## GaSb4As5 [Cm]
PET-MAD-S 1.6 (machine-learned potential) results
E_form: 0.0 eV per atom